Computed values

| Crystal | Case | Theory | Remark | Solution energy (taking up bixbyite Dy2O3 and giving off monoclinic HfO2) [eV per Dy] |
|---|---|---|---|---|
| unsupported 6-cation-layer (001) slab cleaved from ferroelectric o-HfO₂ (Pca21) | polar direction [001], 1×2 periodicity, 2 each of OH⁻/H⁺ adsorbed on the positive/negative surface, 2 Hf-site Dy and 1 V_O, all per 52 Å² cell, dopants in the film's center | one-shot HSE06 on r2SCAN+rVV10 orbitals and geometries | not checked against measurements; the doped film is only metastable | -0.180 |